CH$_2$C* → CHC* + H* on C-precovered, Al-terminated Al$_3$Ti(110) (10.7 C/nm²), simulation cell of 1.4 nm² in the surface plane by RPBE//rev-vdW-DF2 (remark: the surface itself rearranges; the layer rearranges into a lower form than its reference; the layer has a lower arrangement that the search missed; counts from the reactant's rearranged layer; may include a further rebuilding of the surface) -> activation energy (E$_a$) relative to the adsorbed reactant state 0.71 eV
elementary step *CH$_3$CH$_2$CH$_2$C → *CH$_3$CH$_2$CHC + *H on the Ni/Si-terminated (010) facet of NiSi in the cell setting with b < a < c by optB88-vdW//rev-vdW-DF2 (remark: the same calculation in rev-vdW-DF2 missed its lab check) -> activation energy (E$_a$) relative to the adsorbed reactant state 0.66 eV
surface reaction Mo((CH$_3$)$_3$CN)2(NH$_3$)* → Mo((CH$_3$)$_3$CN)2(NH$_2$)* + H* on β-Mo$_2$N(001) with mixed Mo/N termination by rev-vdW-DF2 (remark: this method missed its lab check; the program warned about an electronic state) -> activation energy (E$_a$) relative to the adsorbed reactant state 0.89 eV
the reaction Si3H8* → SiH3SiH2* + SiH3* on Si-terminated TaSi2(10-12) precovered with 7.9 CH3O per nm², 1.53 nm² cell by rev-vdW-DF2 (remark: this method missed its lab check on clean surfaces' barriers; the surface itself rearranges; the layer rearranges into a lower form than its reference; an adsorbed state may be short-lived; it may split as it lands; the layer has a lower arrangement that the search missed; counts from the reactant's rearranged layer; the top may be too high, as its layer is in a higher form than the reactant's; the search may have missed a lower arrangement of the layer; may include a further rebuilding of the surface; getting through the layer probably has a higher barrier; only an estimate, as no saddle converged) -> activation energy (E$_a$) relative to the adsorbed reactant state 1.51 eV
cleavage of hydrogen from surface-bound SiHBr$_3$, with SiBr$_3$ and H both staying adsorbed, on Mo$_5$Si$_3$(110) terminated by silicon by rev-vdW-DF2 (remark: this method missed its lab check; the saddle is mainly another motion than the bond's breaking) -> activation energy (E$_a$) relative to the adsorbed reactant state 0.07 eV, saddle-point energy with respect to the gaseous reactant -0.45 eV
reaction SiCl$_4$* → SiCl$_3$* + Cl* on Si-terminated IrSi(011) (axes b < a < c) precovered with 7.6 Si per nm², simulation cell of 1.57 nm² in the surface plane by r2SCAN+rVV10//rev-vdW-DF2 (remark: the same calculation in rev-vdW-DF2 missed its lab check on clean surfaces' barriers; the saddle is mainly another motion than the bond's breaking) -> activation energy (E$_a$) relative to the adsorbed reactant state 0.44 eV, saddle-point energy with respect to the gaseous reactant -0.01 eV
the reaction CO2* → CO* + O* on Al/Cu-terminated θ-CuAl2(101) by rev-vdW-DF2 (remark: this method missed its lab check; the surface itself rearranges) -> activation energy (E$_a$) relative to the adsorbed reactant state 0.62 eV, saddle-point energy with respect to the gaseous reactant -0.12 eV
the reaction AlH2(N(CH3)3)* → AlH2* + N(CH3)3* on Al-terminated D023-ZrAl3(110) by optB88-vdW//rev-vdW-DF2 (remark: the same calculation in rev-vdW-DF2 missed its lab check) -> activation energy (E$_a$) relative to the adsorbed reactant state 0.60 eV
reaction Rh(EtCp)(cod)* → Rh(cyclo[CCH2CH2CHCHCH2CH2CH])(EtCp)* + H* on Rh(211) precovered with 1.1 (EtCp) per nm², 1.78 nm² cell, cod: 1,5-cyclooctadiene by RPBE//rev-vdW-DF2 (remark: an adsorbate's ring lies on the surface, and has nearly left its metal; DFT didn't follow the whole path; the reactant is unbound in this method, so this means little) -> activation energy (E$_a$) relative to the adsorbed reactant state 1.57 eV
reaction Mo((CH3)3CN)2(N(CH3)2)2* → Mo((CH3)3CN)2(CH3NCH2)(N(CH3)2)* + H* on Mo(321) precovered with 1.8 (CH3)3CN per nm², simulation cell of 1.67 nm² in the surface plane by r2SCAN+rVV10//rev-vdW-DF2 (remark: the same calculation in rev-vdW-DF2 missed its lab check on clean surfaces' barriers; it may split as it lands) -> activation energy (E$_a$) relative to the adsorbed reactant state 0.44 eV
reaction SiH3CH3* → CH3* + SiH3* on Si-terminated CoSi2(111) precovered with 3.4 (EtCp) per nm², simulation cell of 1.49 nm² in the surface plane by rev-vdW-DF2 (remark: this method missed its lab check on clean surfaces' barriers; the layer has a lower arrangement that the search missed; only an estimate, as no saddle converged) -> activation energy (E$_a$) relative to the adsorbed reactant state 3.25 eV, saddle-point energy with respect to the gaseous reactant 2.93 eV
the reaction MoH2Cp2* → MoH2(cyclo[CCHCHCHCH])(Cp)* + H* on Si-terminated tetragonal MoSi2(112) precovered with 19.4 Mo per nm², 1.65 nm² cell by RPBE//rev-vdW-DF2 (remark: an adsorbate's ring lies on the surface, and has nearly left its metal; an adsorbed state may be short-lived) -> activation energy (E$_a$) relative to the adsorbed reactant state 0.74 eV
reaction Al(C2H5)(Cp)* → Al(Cp)* + C2H5* on Al/Cu-terminated η2-CuAl(001) (axes b < c < a) by r2SCAN+rVV10//rev-vdW-DF2 (remark: the same calculation in rev-vdW-DF2 missed its lab check) -> activation energy (E$_a$) relative to the adsorbed reactant state 0.27 eV
reaction Ru(C2H5)Cp(CO)2* → Ru(cyclo[CCHCHCHCH])(C2H5)(CO)2* + H* on Ru(0001) precovered with 10.1 O per nm², simulation cell of 1.59 nm² in the surface plane by rev-vdW-DF2 (remark: this method missed its lab check on clean surfaces' barriers) -> activation energy (E$_a$) relative to the adsorbed reactant state 1.24 eV
elementary step SiI$_3$* → SiI$_2$* + I* on CoSi(100) (Co/Si termination, O precoverage 7.7 nm⁻²), simulation cell of 1.17 nm² in the surface plane by RPBE//rev-vdW-DF2 (remark: the surface itself rearranges; the layer rearranges into a lower form than its reference; the layer has a lower arrangement that the search missed; the saddle has no imaginary mode on a rigid slab; counts from the reactant's rearranged layer) -> activation energy (E$_a$) relative to the adsorbed reactant state 0.35 eV
the reaction ScCp2* → Sc(Cp)* + (Cp)* on Sc/Si-terminated ScSi(010) (axes c < a < b) by RPBE//rev-vdW-DF2 (remark: DFT didn't follow the whole path) -> activation energy (E$_a$) relative to the adsorbed reactant state 1.05 eV